DFT results

MgVCo₂ (space group No. 123) was studied in r2SCAN, where its electrons per atom (filled shells, V 3d) equals 4.0, its band centre from the Fermi level (filled shells, V 3d) equals -2.52 eV, its electrons per atom (filled shells, Co 3d) equals 7.9 and its band centre from the Fermi level (filled shells, Co 3d) equals -2.25 eV.